DFT results

[rVV10] Sn4PtS10 (space group P-3m1), P substituting for S (site 3 of 5), 1 in 30: net spin magnetic moment per cell = 1 Bohr magnetons, largest local spin magnetic moment μ_spin = 0.355 Bohr magnetons